DFT results

rock-salt MgO, Na_Mg defect, charge 0, spin 1/2, about Cs symmetry, nucleus: Mg with 6 O at 2.02 to 2.13 Å, 2.13 Å from the atom with the most spin by r2SCAN on HSE06 geometries (remark: HSE06, which gave the structure, may spread the hole too far; its structure isn't quite that of the measured centre; the isotropic part lacks core polarization) -> ²⁵Mg Fermi contact term a_iso 3.12 MHz, anisotropic ²⁵Mg hyperfine coupling constant b (A∥ = a + 2b) -0.42 MHz
a parallel bilayer of CaI2 in AbC AbC stacking, sites lettered from the bottom, anions in capitals by optB86b-vdW (remark: not checked against measurements; sensitive to the choice of valence shells) -> vdW gap d_vdW (atomic plane to atomic plane) 3.411 angstrom
Bi substituting for Ru in amorphous Ru50Ta50, average over sites by r2SCAN meta-GGA (remark: not checked against measurements; a learned potential made the glass; some hops differ from the host atom's; only 1 site gave a value; sites were chosen for an easy hop of the host's atom) -> solute–vacancy binding energy for an adjacent Ru vacancy (positive = attraction) 0.48 eV
clean α-Al2O3(0001) surface, surface Al atom (bonded to 3 O, and to F of the adsorbate; 0.5 Å above the adsorbate-free surface's top heavy atom) beside the adsorbed product of the step WF5* → WF4* + F* (earlier: WF6 dissociates at its bond to F), areal coverage of 0.73 per square nanometer by HSE06 ΔSCF on r2SCAN+rVV10 geometries (remark: its lab check passed, but had no case like this; its calibration, in a metal, may not carry over; the product may have lower forms) -> BE(Al 2p3/2) relative to E_vac of the surface prior to adsorption (single-line experimental calibration) 77.57 eV
a single W adatom at a B step (with a triangular microfacet) of Al(111) by GGA-PBEsol (remark: the same calculation in r2SCAN+rVV10 missed its lab check on metal adatoms; the adatom is metastable, as it's lower once it enters or rearranges the surface; the adatom is partly embedded, or the surface buckles under it) -> E_ads at the step foot (vs. free atom, negative = bound) -6.577 eV
otherwise clean AlAs(110) surface, reaction C2H5* + H* → C2H6(g) (recombinative desorption) at two bonded surface atoms (Al-C2H5 and As-H), surface cell area 1.36 nm² by r2SCAN+rVV10 -> R(C-H) in the transition-state geometry, new bond 1.64 angstrom, TS bond length of the Al–C bond that is cleaved 2.08 angstrom, TS bond length of the As–H bond that is cleaved 1.77 angstrom, lower bound on the imaginary mode frequency at the first-order saddle point 900 cm^-1
polar orthorhombic (Pca21) Hf0.5Zr0.5O2 with Ca on 6.25% of the cation sites and compensating vacancies on 3.12% of the O sites, clamped to the polar phase's (111) plane at -2% biaxial strain, in its own lowest orientation, one quasi-random Hf15Zr15Ca2O62 cell by r2SCAN+rVV10 -> effective CN of O 3.4, average bond length lav of O 2.122 angstrom
a shorted capacitor of wurtzite Al0.75Y0.25N (0001) between Co(0001) electrodes, 8 cation planes thick, ordered alloy with zigzag chains of the rarer cation, hcp Co strained to fit the film, abrupt single-domain model, planes counted from the interface that the polarization points away from by r2SCAN+rVV10 (remark: not checked against measurements) -> local density of states at the Fermi energy in cation plane 7 0.0098 per eV per cation, local density of states at the Fermi energy in cation plane 8 0.042 per eV per cation
clean Rh(111), ordered monolayer of the alcohol C4H10O (R-OH → RO* + ½ H2, R = butyl), 4.02 molecules/nm², 1 per cell by optB88-vdW on rev-vdW-DF2 geometries (remark: this kind of calculation missed its lab check; such changes were mostly too negative; noisy by about 0.05 eV) -> work function change upon coating -2.01 eV
clean Fe(100), recoil ejection of Fe from the surface, outward normal recoil of the highest atom, an Fe with 9 Fe-Fe surface bonds, cell area 0.65 nm², 0 K by r2SCAN+rVV10 on r2SCAN geometries (remark: the same calculation in r2SCAN missed its lab check on differences between elements' cohesive energies) -> energy to remove a neutral Fe atom to infinity without relaxation 5.70 eV
copper (100) surface, bare before adsorption, with 11.8 × 10¹⁴ S atoms/cm² adsorbed, reaction S(g) → S(surface), surface unit cell of 1.01 nm² by RPBE//r2SCAN+rVV10 (remark: r2SCAN+rVV10 missed its lab check; a rebuilt layer, which a real surface needn't reach) -> average ΔE of reaction over the coverage range from zero to the present coverage -3.60 eV
Sb_4 cluster on the clean NiAl(110) surface, most stable flat-lying geometry by r2SCAN+rVV10 -> shortest Sb-Sb internuclear distance in the cluster 3.08 angstrom, minimum distance to surface Ni atoms 2.56 angstrom, net Bader charge of the cluster -0.79 e, cluster-projected net spin moment, Hirshfeld scheme 0.0 μ_B, adhesion energy relative to the free cluster frozen in its supported geometry (positive = bound) 10.14 eV
dissociation of adsorbed H2O into OH* and H* on Ir(211) bearing 1.6 hexafluoroacetylacetonate per nm², 1.82 nm² cell, hfac: hexafluoroacetylacetonate by harmonic transition-state theory on r2SCAN+rVV10//rev-vdW-DF2 (remark: the same calculation in rev-vdW-DF2 missed its lab check on clean surfaces' barriers) -> log10 k_fwd (s⁻¹) at 200 °C 4.3, log10 k_fwd (s⁻¹) at 300 °C 5.9, log10 k_fwd (s⁻¹) at 400 °C 7.1, log10 of the reverse reaction rate per site in s⁻¹ at unit coverages and 300 °C 1.7
otherwise clean GaP(110), reaction Al(CH3)2* → AlCH3* + CH3* (decomposition of an adsorbed fragment; the group's CH3 moves to a surface Ga atom that is bonded to its site, and its Al atom bonds to a surface P atom that is two bonds from its site) at two bonded surface atoms (Ga-CH3 and P-Al(CH3)2), 1.25 nm² surface cell by transition-state theory on RPBE//r2SCAN+rVV10 (remark: r2SCAN+rVV10 missed its lab check on barriers; the surface rearranged as it relaxed) -> log₁₀(k/s⁻¹) from the initial state at 400 °C 9.2, log₁₀(k/s⁻¹) from the initial state at 550 °C 9.9, log₁₀(k/s⁻¹) from the initial state at 700 °C 10.3
the transition state of the gas-phase protolysis SiI(CH3)2(N(CH3)2) + HI → SiI2(CH3)(N(CH3)2) + CH4, singlet path by ωB97X-D3(BJ) -> modulus of the imaginary frequency ω‡ 161 cm^-1, Si···H separation in the additional bonding contact between the reactants 1.93 angstrom, Mayer bond order for the additional inter-reactant Si-H bond 0.16, Hirshfeld charge of the first reactant fragment 0.48 e
MoF6 adsorbed on bare GaN(10-10), coverage 1.01 per nm², intact by r2SCAN+rVV10 -> length of the shortest adsorbate-to-surface F-Ga bond 1.95 angstrom, length of the shortest adsorbate-to-surface Mo-N bond 1.88 angstrom, largest Mo-F bond length change, adsorbed minus free molecule 0.287 angstrom
gas-phase dissociation YCl3(py)⁺ → YCl3 + pyridine⁺, py: pyridine by ωB97M-V//ωB97X-D3(BJ) (remark: not checked against measurements) -> energy change on dissociation at 0 K 1.13 eV
InGaZnO4 with an amorphous structure, O atom (neighbours Ga at 1.89 Å (which has 4 O), Zn at 1.91 Å (3 O), Zn at 2.09 Å (4 O), In at 2.33 Å (4 O); 3.5 Å from the defect) at an O vacancy holding one H (charge -1; as H on metal; the missing O was bonded to 3 In; nearest metals In at 1.7 Å, In at 1.8 Å, In at 2.2 Å, Zn at 3.1 Å and In at 3.2 Å) by HSE06 ΔSCF on r2SCAN geometries (remark: not checked against measurements; a learned potential made the glass; it may ionize in a larger cell; metals trap two of the electrons, and in HSE06 such forms are almost never as stable as charge +1; without the cell's charged background, about 0.2 eV higher per unit of positive charge) -> O 1s core-level shift (CLS) from the mean O binding energy in the pristine film 0.26 eV
CH2CH* → CH2C* + H* on D0₂₃-ZrAl3(110), Al-terminated by harmonic transition-state theory on rev-vdW-DF2 (remark: this method missed its lab check on barriers) -> log10 k_fwd (s⁻¹) at 200 °C 5.9, log10 k_fwd (s⁻¹) at 300 °C 7.1, log10 k_fwd (s⁻¹) at 400 °C 7.9, log10 of the reverse reaction rate per site in s⁻¹ at unit coverages and 300 °C 6.8
hydroxyl-terminated hexagonal La2O3(0001) with a surface OH density of 10.0 nm⁻², C atom (in C4H12N2Ti; bonded to 3 H and N; one of 4 alike) of the adsorbed product of the step O-H* + O-Ti(NMe2)3* → (O)2Ti(NMe2)2* + HNMe2 (earlier: Ti(NMe2)4 binds at O-H and loses NMe2 as HNMe2), areal coverage of 0.83 per square nanometer by r2SCAN+rVV10 (remark: one of several forms of this termination; the surface is metastable, as it has a lower form; the product may have lower forms) -> smallest bond length d(C–H) 1.09 angstrom, max. C-H bond distance 1.10 angstrom, d(C–N) 1.44 angstrom, vertical position with respect to the top non-H surface atom prior to adsorption 2.8 angstrom
beta-Ga2O3 in C2/m, F on O's site next to a vacancy of Ga, on the Ga site with 4 O neighbours at a mean 1.84 Å and the O site with 3 Ga neighbours at a mean 1.91 Å, net spin 2 μB at charge 0 and 1 μB at charge -1 by HISS (remark: such values missed their lab check) -> 0 K emission peak width (FWHM) for capture of a CBM electron by the 0 charge state 0.65 eV
reaction Ru(EtCp)(dmpd)* → Ru(dmpd)* + (EtCp)* on Ru(10-11), dmpd: 2,4-dimethylpentadienyl by RPBE//rev-vdW-DF2 (remark: this method puts whole depositions too far uphill) -> surface reaction energy ΔE, each adsorbate in its own cell -2.46 eV
wurtzite ZnO alloyed with Ca at 25% of the cation sites, (0001) film, -3% epitaxial strain, one Zn36Ca12O48 SQS supercell by r2SCAN+rVV10 -> mean in-plane stress (tensile positive) -4.3 GPa
antipolar orthorhombic Pbca ZrO2 with cation fractions of 6.25% aluminum and 6.25% tantalum, film constrained in plane to the (001) net of the polar phase, biaxially strained by +2%, own lowest-energy orientation, alloy modeled by one Zr28Al2Ta2O64 SQS by r2SCAN+rVV10 -> effective CN of Al 4.7, average bond length lav of Al 1.928 angstrom, effective CN of Zr 6.7, average bond length lav of Zr 2.159 angstrom, effective CN of Ta 6.7, average bond length lav of Ta 2.056 angstrom
clean (010) face of orthorhombic NiSi (Pnma, shortest axis b), Hf atom (bonded to 4 N) of intact adsorbed Hf(NEtMe)4, areal coverage of 0.44 per square nanometer by r2SCAN on r2SCAN+rVV10 geometries (remark: the thin slab distorts; the surface is metastable, as it has a lower form) -> Hf Bader charge (ground state) 2.24 e, q_Bader(Hf) with the core hole (hole charge included) 1.96 e, extra electrons in the adsorbate's Bader volumes with the core hole relative to the ground state (overestimate of charge transfer) 1.02
amorphous In-Ga-Zn oxide (In:Ga:Zn = 3:1:1), O atom (bonded to 2 In, 1 Ga and 1 Zn; 3.25 Å from the defect) at an O vacancy holding one H (charge +1; as H on metal; the missing O was bonded to 2 In and 2 Zn; nearest metals Zn at 1.7 Å, Zn at 1.8 Å, In at 2.5 Å, In at 2.7 Å and Zn at 3.6 Å) by r2SCAN meta-GGA (remark: such values missed their lab check; a learned potential made the glass) -> ¹⁷O NMR quadrupolar coupling parameter C_Q 2.69 MHz, asymmetry parameter of the nuclear quadrupole interaction 0.84
w-AlN, Si_Al–O_N center, charge +1, spin 1/2, about Cs symmetry, nucleus: Al with 4 N at 1.88 to 1.91 Å, 2.99 Å from the atom with the most spin, mean of 2 alike by PBEsol on HSE06 geometries (remark: this charge is never the stable one; the isotropic part lacks core polarization) -> isotropic hyperfine parameter a for ²⁷Al 7.41 MHz, b(²⁷Al) = (A∥ − A_iso)/2 1.21 MHz
WCl5 on fully dehydroxylated α-quartz SiO2(0001), closed by siloxane bridges, non-dissociative adsorption, θ = 0.70 nm⁻² by ωB97M-V//r2SCAN+rVV10 (remark: not checked against measurements) -> adsorbate binding energy Eb (more negative = stronger binding) -0.47 eV
reactant complex for gas-phase abstraction from HfF4 by SiCl3 to give HfF3 and SiCl3F, in the doublet electronic state by ωB97M-V//ωB97X-D3(BJ) (remark: not checked against measurements; strong spin-orbit coupling is left out) -> H_rel (298 K, separated reactants as zero) -22.7 kJ/mol
reaction in water of the H2PO4⁻ anion with the silicon nitride model compound Si(NH2)2F-NHSiH3 to break the Si–N bond, extra explicit waters: 3, etchant: 1 M, mechanism: associative by ωB97M-V/C-PCM//B3LYP-D4 (remark: this method missed its lab check; probably overstates the barrier, as another protonated group would leave first; rough, as its top isn't a saddle; B3LYP-D4 and ωB97M-V disagree, so the saddle may be misplaced; ωB97M-V's Si-N barriers are far below those from measured etch rates) -> Δ‡G at 25 °C (greatest increase from the reactants or any preceding local minimum, counting those off the path) 66.6 kJ/mol, log10 of the reaction rate per bond in 1/s from the Eyring equation at 25 °C with 1 M etchant 1.1
amorphous Si3N4 with 4.3 F and 4.3 NH per nm², surface Si atom (bonded to 4 N, and to N of the adsorbate; 1.5 Å below the adsorbate-free surface's top heavy atom) beside intact adsorbed HNMe2, coverage 0.86 per nm² by r2SCAN+rVV10 (remark: one small patch, and a learned potential made the glass; the surface is metastable, as it has a lower form) -> smallest bond length d(Si–N) 1.74 angstrom, max. Si-N bond distance 1.88 angstrom, surface–adsorbate Si–N bond length 2.05 angstrom
InF3(01-12), reaction In* + 3 F* + PEt3(g) → In vacancy + InF3(PEt3)(g) at a top In atom (originally bonded to 6 F), 1.17 nm² cell by RPBE//r2SCAN+rVV10 (remark: not checked against measurements) -> net reaction energy per atom removed 1.94 eV